Compound	Space group	System	Functional	Remark	Result
wolfram	Im-3m	ordered alloy formed by replacing 1 out of every 16 W atoms with Si, neutral W15Si cell of symmetry Pm-3m, in tension along [100], other stresses relaxed	DFT-r2SCAN	-	volumetric strain at a tensile strain of 1% 0.4 %; volumetric strain at a tensile strain of 2.5% 1.0 %; volumetric strain at a tensile strain of 5% 2.0 %; volumetric strain at a tensile strain of 7.5% 2.9 %; volumetric strain at a tensile strain of 10% 3.5 %; volumetric strain at a tensile strain of 12.5% 4.0 %
tetragonal tantalum trialuminide	I4/mmm	D022 structure, in tension along [111], other stresses relaxed	DFT-r2SCAN	-	volumetric strain at a tensile strain of 1% 0.7 %; volumetric strain at a tensile strain of 2.5% 1.7 %; volumetric strain at a tensile strain of 5% 3.4 %; volumetric strain at a tensile strain of 7.5% 5.1 %; volumetric strain at a tensile strain of 10% 6.9 %; volumetric strain at a tensile strain of 12.5% 8.4 %
hexagonal cobalt metal	P63/mmc	in biaxial tension in (10-10), equal strains in the plane, free along its normal	DFT-PBEsol	-	relative volume change at 0.8% biaxial strain 1.0 %; relative volume change at 2% biaxial strain 2.5 %; relative volume change at 4% biaxial strain 5.0 %; relative volume change at 6% biaxial strain 7.6 %
cubic niobium(III) nitride	Fm-3m	under a constant hydrostatic pressure of 4 GPa, in tension along [111], other stresses relaxed, stress and strain counted from the hydrostatic state	DFT-r2SCAN	in r2SCAN the structure is unstable, or nearly so, even before it's strained	volumetric strain at a tensile strain of 60% 30.2 %
FeAl	Pm-3m	in shear on (112) along [-1-11], other stresses relaxed	DFT-r2SCAN	a lower, probably false magnetic state was set aside; run without spin, though a magnetic state lies lower at the highest stress; past the first instability in r2SCAN	ΔV/V_0 at shear strain γ = 26.2% 2.1 %; ΔV/V_0 at shear strain γ = 27.1% 2.3 %; ΔV/V_0 at shear strain γ = 28% 2.3 %
GeTe	R3m	polar rhombohedral structure, in biaxial tension in (10-10), equal strains in the plane, free along its normal	DFT-r2SCAN	past the first instability in r2SCAN	relative volume change at 6% biaxial strain 8.4 %; relative volume change at 8% biaxial strain 11.1 %; relative volume change at 10% biaxial strain 13.6 %; relative volume change at 12% biaxial strain 16.0 %; relative volume change at 14% biaxial strain 18.3 %; relative volume change at 16% biaxial strain 20.6 %
cubic elemental ruthenium	Fm-3m	in biaxial tension in (111), equal strains in the plane, free along its normal	DFT-r2SCAN	run without spin, though a magnetic state lies lower at the highest stress	relative volume change at 0.8% biaxial strain 1.2 %; relative volume change at 2% biaxial strain 3.1 %
cubic ruthenium monosilicide	Pm-3m	in shear on (112) along [-1-11], other stresses relaxed	DFT-r2SCAN	-	ΔV/V_0 at shear strain γ = 1.4% 0.0 %; ΔV/V_0 at shear strain γ = 3.5% 0.1 %; ΔV/V_0 at shear strain γ = 7% 0.4 %; ΔV/V_0 at shear strain γ = 10.5% 0.9 %; ΔV/V_0 at shear strain γ = 14% 1.4 %
cubic boron monoarsenide	F-43m	in shear on (110) along [001], other stresses relaxed	DFT-r2SCAN	-	ΔV/V_0 at shear strain γ = 1.4% 0.0 %; ΔV/V_0 at shear strain γ = 3.5% 0.1 %; ΔV/V_0 at shear strain γ = 7% 0.3 %; ΔV/V_0 at shear strain γ = 10.5% 0.7 %; ΔV/V_0 at shear strain γ = 14% 1.3 %; ΔV/V_0 at shear strain γ = 17.5% 2.1 %
cubic cobalt monoaluminide	Pm-3m	under a constant hydrostatic pressure of 8 GPa, in shear on (110) along [001], other stresses relaxed, stress and strain counted from the hydrostatic state	DFT-r2SCAN	run without spin, though a magnetic state lies lower at the highest stress	ΔV/V_0 at shear strain γ = 21% 2.8 %; ΔV/V_0 at shear strain γ = 24.5% 3.7 %; ΔV/V_0 at shear strain γ = 28% 4.6 %; ΔV/V_0 at shear strain γ = 31.5% 5.6 %; ΔV/V_0 at shear strain γ = 35% 6.5 %
orthorhombic nickel monogermanide	Pnma	MnP-type structure, axes b < a < c, in tension along [010], other stresses relaxed	DFT-r2SCAN	-	volumetric strain at a tensile strain of 11.2% 3.3 %; volumetric strain at a tensile strain of 11.9% 3.4 %; volumetric strain at a tensile strain of 12.2% 3.8 %; volumetric strain at a tensile strain of 12.5% 5.7 %
NbAl3	I4/mmm	D022 structure, in uniaxial strain normal to (001), lateral lattice held	DFT-r2SCAN	-	volumetric strain at a tensile strain of 1.2% 1.2 %; volumetric strain at a tensile strain of 3% 3.0 %; volumetric strain at a tensile strain of 6% 6.0 %; volumetric strain at a tensile strain of 9% 9.0 %; volumetric strain at a tensile strain of 12% 12.0 %; volumetric strain at a tensile strain of 15% 15.0 %